Calculated properties

formula	symmetry	system	theory	remark	result
monoclinic HfO2	P21/c	Nb on Hf's site next to Si on Hf's site, charge 0, spin 1/2, about C1 symmetry, nucleus: Hf with 7 O at 2.09 to 2.25 Å, 3.44 Å from the atom with the most spin	HSE06	hardly checked against measurements for such a metal; the isotropic part lacks core polarization	isotropic hyperfine coupling constant of ¹⁷⁷Hf 6.19 MHz; dipolar ¹⁷⁷Hf hyperfine coupling constant T (A∥ = a_iso + 2T) -0.31 MHz
a shorted capacitor of polar (Pca21) Hf0.5Zr0.5O2 (001) between Ti-ended TiN(111) electrodes	-	8 cation planes thick, ordered alloy, rock-salt TiN strained to fit the film, abrupt single-domain model, polarization counted from cubic fluorite, with Mo in place of the metal of the electrode's first plane at its top interface	RPBE on r2SCAN+rVV10 geometries	not checked against measurements; such voltages were far off in lab checks, mostly with the wrong sign	Vbi at D = 0 (top electron barrier minus bottom) 0.90 V
cubic InAs	F-43m	(111)[11-2] shear at a constant hydrostatic pressure of 4 GPa, other stress components relaxed, stress and strain relative to the hydrostatic state	HSE06 on r2SCAN geometries	on a coarse k-mesh that may miss the band edges	band-gap energy at the highest point of the r2SCAN stress–strain curve 0.22 eV
α-cristobalite SiO2(101) slab bearing 4.9 single silanols (≡Si-OH) per square nanometer of surface	-	band of the antisymmetric C-H stretch of CH3 bonded to C (2 modes per cell) at the reacting site after the step O-H* + SiMe3(OEt) → O-SiMe2(OEt)* + CH4, 1.6 nm² supercell	PBEsol	not checked against measurements; the product may have lower forms	per-cell infrared absorption intensity for light polarized normal to the surface 5.8 km/mol
zinc-blende GaP	F-43m	Co migration by the interstitial mechanism, path: the lowest for long-range travel, charge +1	PBEsol	not checked against measurements	E_mig 0.49 eV
amorphous Ga-Zn oxide (Ga:Zn = 5:1)	-	O atom (of a hydroxyl; neighbours Ga at 2.08 Å (which has 6 O), Zn at 2.08 Å (3 O), Ga at 2.18 Å (5 O); H at 0.997 Å; 1.0 Å from the defect) at interstitial H (charge -1; as a hydroxyl; nearest metals Zn at 2.2 Å, Ga at 2.6 Å, Ga at 2.7 Å, Ga at 2.8 Å and Ga at 2.9 Å)	LAK on r2SCAN geometries	such values missed their lab check; a learned potential made the glass; metals trap two of the electrons; includes a lasting rearrangement of the glass	¹⁷O quadrupole coupling C_Q (eQV_zz/h) -4.59 MHz; EFG tensor asymmetry 0.30
baddeleyite (ZrO2)	-	Mg incorporated on the Zr sublattice adjacent to Nb incorporated on the Zr sublattice, charge -2, spin 1/2, about C1 symmetry, nucleus: Zr with 7 O at 2.06 to 2.28 Å, 3.44 Å from the atom with the most spin	HSE06	not checked against measurements	⁹¹Zr nuclear quadrupole coupling constant (NQCC) -23.4 MHz; asymmetry parameter of the electric-field-gradient (EFG) tensor 0.13
cubic OsAl	Pm-3m	vacancy-mediated Li diffusion, Os-site species + V_Os pair, chemical-potential range cut off by elemental precipitation or spontaneous vacancies, stability against other compounds not imposed	RPBE on r2SCAN geometries	the same calculation in r2SCAN missed its lab check; an upper bound; diffusion in real samples may be far faster	activation energy for diffusion including vacancy formation in the osmium-rich limit 3.76 eV; activation energy for diffusion including vacancy formation in the aluminum-rich limit 3.04 eV
gas-phase dissociative electron attachment e⁻ + PMe2(SiMe3) → PMe(SiMe3) + CH3⁻	-	-	r2SCAN-D4//ωB97X-D3(BJ)	not checked against measurements	thermochemical threshold Eth(0 K) 2.89 eV
C	Fd-3m	Mg on C's site, neutral, 2 unpaired electrons	HSE06	rough, as its spin state depends on the k-points; rough, as a distortion around the defect is nearly unstable	spring constant for stretching between magnesium and the closest carbon atom 26.4 eV/Å²; radial force constant kr between Mg and each of the 2nd to 4th closest neighbouring C atoms 21.1 eV/Å²
reaction CoCl2* + H* → CoCl* + HCl* on Co/Si-terminated CoSi(100) precovered with 15.4 H per nm²	-	1.17 nm² surface supercell	harmonic transition-state theory on RPBE//rev-vdW-DF2	the program warned about an electronic state; no saddle, and the path may rise further	log₁₀(k_−1/s⁻¹), reverse step, per site with θ = 1 for each reacting adsorbate, T = 300 °C 4.0
Ga vacancy near the interface of Si3N4 on the polar faces of Al0.25Ga0.75N	-	distance into Al0.25Ga0.75N from interface 1 of 5.8 Å, interface 1 being the metal-polar (0001) face of Al0.25Ga0.75N against Si3N4, neighbours 4 N	HSE06	one site in one model; a metastable level; the defect moves or rebonds away from this site; this method missed its lab check	trap energy ET − EV for the +2/+1 transition, with respect to the a-Si3N4 valence band 0.18 eV; E_CBM(a-Si3N4) − ε(+2/+1) 4.26 eV; defect transition level (+1/0) above EV of Al0.25Ga0.75N 1.00 eV; trap depth below the Al0.25Ga0.75N conduction band edge, +1/0 transition 2.72 eV; trap energy ET − EV for the +1/0 transition, with respect to the a-Si3N4 valence band 0.17 eV; E_CBM(a-Si3N4) − ε(+1/0) 4.27 eV
amorphous InGaZnO4 (cooled at 3 K/ps)	-	O atom (bonded to 3 In and 1 Ga; 2.59 Å from the defect) at an O vacancy with one H 3.6 Å away (charge -1; as H on metal; the missing O was bonded to 2 In and 1 Zn; the metals nearest to the vacant site are Zn at 1.4 Å, Ga at 1.5 Å, In at 2.4 Å, Zn at 2.9 Å and Zn at 3.5 Å)	r2SCAN	such values missed their lab check; a learned potential made the glass; metals trap two of the electrons, and in HSE06 such forms are almost never as stable as charge +1	¹⁷O quadrupole coupling C_Q (eQV_zz/h) -2.18 MHz; EFG tensor asymmetry 0.57
gas-phase dissociative ionization e⁻ + MgCp(NEt2) → Mg(NEt2)⁺ (rearranged) + Cp + 2 e⁻	-	-	B2GP-PLYP-D3(BJ)//ωB97X-D3(BJ)	not checked against measurements	thermochemical threshold Eth(0 K) 10.22 eV
gas-phase proton-transfer reaction IrF6 + H2O2 → Ir(OOH)F5 + HF	-	-	r2SCAN-D4 on a saddle from the learned potential OrbMol-v2	not checked against measurements; DFT didn't confirm this saddle; strong spin-orbit coupling is left out	electronic energy of the doublet transition state relative to the separated reactants 117.3 kJ/mol
Rh(CH2CHCHCH2)Cp adsorbed on Rh(111) precovered with 12.7 H per nm²	-	1.57 nm² surface supercell	r2SCAN+rVV10//rev-vdW-DF2	the same calculation in rev-vdW-DF2 missed its lab check on clean surfaces; the slab's lower magnetic state isn't used	formation energy (against Rh(CH2CHCHCH2)Cp(g)) -2.32 eV; change in adsorbate binding energy from the clean surface (positive = weakened, negative = strengthened) 0.97 eV
Ru(0001) surface with a 1/4 ML p(2×2) oxygen adlayer in hcp hollow sites	-	surface Ru atom (bonded to O and 9 Ru, and to Zn of the adsorbate; 1.2 Å below the adsorbate-free surface's top heavy atom) beside intact adsorbed ZnEt2, surface coverage 0.57 nm⁻²	r2SCAN on r2SCAN+rVV10 geometries	at best metastable, as a reacted form is lower	Bader charge on Ru in the ground state 0.17 e; q_Bader(Ru) with the core hole (hole charge included) -0.14 e
GaAs	-	W incorporated on the Ga sublattice, charge +1, spin 1, about Td symmetry, nucleus: As with 4 Ga at 2.45 to 2.46 Å, 4.72 Å from the atom with the most spin, mean of 12 alike	r2SCAN on HSE06 geometries	the isotropic part lacks core polarization; in a test radical the isotropic part was over 25% off the all-electron value	⁷⁵As isotropic hfcc 2.48 MHz; axial hyperfine interaction parameter b for ⁷⁵As (where A∥ = a + 2b) 0.44 MHz
tetragonal ZrSiO4	I41/amd	F incorporated on the O sublattice, spin magnetic moments of 0 and 1 μB in charge states +1 and 0, respectively	DD-r2SCAN	one charge is never the lowest (negative U); such values missed their lab check	ΔE_rel at q = +1, initial geometry q = 0 1.08 eV; Huang–Rhys factor S for relaxation in charge state +1 from the geometry of charge state 0 20; ħω_eff, charge state q = +1, along the +1/0 configuration coordinate 47 meV; ΔE_rel at q = 0, initial geometry q = +1 0.93 eV; Huang–Rhys factor S for relaxation in charge state 0 from the geometry of charge state +1 17; ħω_eff, charge state q = 0, along the +1/0 configuration coordinate 45 meV
O_i near the SiO2/GaN interface, both polar faces of GaN	-	0.8 Å into the amorphous SiO2 from interface 1, the Ga face, (0001), of GaN against SiO2, bonded to 2 Ga + 1 Si at charge +1, bonded to 1 Ga + 1 Si at charge -2	r2SCAN	one site in one model; the defect moves or rebonds away from this site; the same calculation in HSE06 missed its lab check	defect transition level (0/-2) above EV of GaN 1.36 eV
GeSe in the amorphous state	-	reaction Ge-Ge + HF → Ge-F + H-Ge of one molecule with one Ge-Ge bond, attack at Ge bearing 2 Se and 1 Ge, leaving Ge bearing 3 Se and 1 Ge at 107°, 116° and 122° to the reacting bond, one 2.59 Å bond chosen for low transition-state energy	r2SCAN+rVV10	this method missed its lab check on reaction energies; a learned potential made the glass	overall reaction energy from the free gas molecule and guest-free glass to the product (negative if downhill) -0.26 eV
indium gallium oxide (amorphous, 1 In per 2 Ga)	-	108 O atoms, pristine structure from quench run 5	HSE06 on r2SCAN geometries	such values missed their lab check; a learned potential made the glass	absolute oxygen-17 quadrupolar coupling C_Q averaged over all oxygen atoms 4.57 MHz; mean absolute ¹⁷O quadrupolar coupling constant C_Q over the 82 sites coordinated by 3 metal atoms 5.10 MHz; mean absolute ¹⁷O quadrupolar coupling constant C_Q over the 25 sites coordinated by 4 metal atoms 2.76 MHz
F-terminated m-HfO2(-111) (18.3 F nm⁻²)	-	reaction Hf* + 4 F* + N2H4(g) → Hf vacancy + HfF4(N2H4)(g) at a top Hf atom (originally bonded to 6 F; already out on the surface, 6.3 Å from its lattice site), on a reconstructed surface, cell area 1.31 nm²	HSE06-D3(BJ)//r2SCAN+rVV10	not checked against measurements; the surface has many rebuilt forms, and lower ones may exist; the surface is metastable, as it has a lower form	overall reaction energy per atom removed 1.43 eV
Mo at the coherent interface of Ir(111) with Ru(0001)	-	one solute atom per 0.77 nm², matched at 1:1 surface cells, rotated by 0°, Ru strained by 0.5% and 0.5%	PBEsol	not checked against measurements; an idealized interface, with no sites tried inside the Ru	ΔE_seg for the most stable segregation site, bulk Ir substitutional reference (negative = attractive) 0.16 eV
2H-MoS2	P63/mmc	C on S's site next to Re on Mo's site, 2H polytype, at the measured lattice, charge +1, Cs symmetry, local vibrational mode: the 2nd highest of 3, mainly a stretch of Re-C	r2SCAN	-	mode frequency (harmonic) 625 cm^-1; harmonic vibrational wavenumber after ¹²C → ¹³C isotopic substitution of the defect's C 602 cm^-1
a-InGaZnO (In:Ga:Zn = 1:1:2)	-	H atom (neighbours Ga at 1.66 Å (which has 4 O), In at 2.15 Å (4 O); nearest O at 2.37 and 2.50 Å) at an O vacancy with one H 2.2 Å away (charge -1; as H on metal; the missing O was bonded to 2 Ga and 1 Zn; the metals nearest to the vacant site are Ga at 1.6 Å, Zn at 1.7 Å, Ga at 2.7 Å, Zn at 3.1 Å and Zn at 3.2 Å)	LAK on r2SCAN geometries	such values missed their lab check, which had only other elements; a learned potential made the glass; metals trap two of the electrons, and in HSE06 such forms are almost never as stable as charge +1; includes a lasting rearrangement of the glass	nuclear quadrupole coupling constant C_Q of ²H 0.050 MHz; EFG tensor asymmetry 0.47
gas-phase reaction Ir(iPr-amd)(chd) + NH3 → Ir(NH2)(chd) + HiPr-amd	-	chd: 1,3-cyclohexadiene, iPr-amd: N,N'-diisopropylacetamidinato	transition-state theory on r2SCAN-D4//ωB97M-V	not checked against measurements; the saddle lies below the separated products; the barrier from the reactants' complex may be much higher	log10(k_obs/s⁻¹) under pseudo-first-order conditions, 100 Pa co-reactant, 200 °C -1.5; log10(k_obs/s⁻¹) under pseudo-first-order conditions, 100 Pa co-reactant, 300 °C -0.9; log10(k_obs/s⁻¹) under pseudo-first-order conditions, 100 Pa co-reactant, 400 °C -0.5
clean (110) surface of GaSb	-	reaction Al(CH3)3(g) → Al(CH3)2* + CH3* (dissociative adsorption; Al(CH3)2 goes to the Sb atom and CH3 to the Ga atom) at two bonded surface atoms (bare Ga and bare Sb), surface cell area 1.58 nm²	HSE06-D3(BJ)//r2SCAN+rVV10	not checked against measurements	E_ads of the unreacted molecule (negative = bound) -1.02 eV; overall reaction energy, from the separated reactants to the product -1.36 eV
amorphous Ga-Zn oxide (Ga:Zn = 2:1)	-	O atom (bonded to 3 Ga; 3.10 Å from the defect) at an O vacancy with one H 2.6 Å away (charge -1; as H on metal; the missing O was bonded to 3 Ga; the metals nearest to the vacant site are Ga at 1.4 Å, Ga at 1.6 Å, Ga at 2.2 Å, Ga at 3.4 Å and Zn at 3.4 Å)	r2SCAN	not checked against measurements; a learned potential made the glass; metals trap two of the electrons; without the cell's charged background, about 0.2 eV higher per unit of positive charge; with the core hole its sign may differ	initial-state chemical shift of the O 1s binding energy from its mean in the defect-free film 0.18 eV; change in the atom's initial-state O 1s binding energy on introducing the defect -0.39 eV
gallium zinc oxide (amorphous, 1 Ga per 1 Zn)	-	Ga atom (bonded to 4 O at 1.80 to 1.88 Å) (the higher in coupling of 2 such), pristine structure from quench run 6	HSE06 on r2SCAN geometries	such values missed their lab check; a learned potential made the glass; the sign means little, as η is near 1	⁷¹Ga QCC (C_Q) -11.4 MHz
a-InGaZnO (In:Ga:Zn = 2:3:1)	-	Ga atom (bonded to 4 O; to 5 O without the defect; 2.08 Å from the defect) at an O vacancy with one H 5.5 Å away (charge +1; as H on metal; the missing O was bonded to 1 In and 2 Ga; the metals nearest to the vacant site are Ga at 1.8 Å, Ga at 2.1 Å, In at 2.3 Å, Ga at 2.8 Å and Ga at 3.3 Å)	HSE06 on r2SCAN geometries	such values missed their lab check; a learned potential made the glass	⁷¹Ga QCC (C_Q) -18.9 MHz
gaseous MgCp(SiMe3)	-	name: (cyclopentadienyl)(trimethylsilyl)magnesium	binary-encounter-Bethe (BEB) theory on G0W0 levels//ωB97X-D3(BJ)	not checked against measurements	electron kinetic energy at the ionisation cross-section peak (E_peak) 65 eV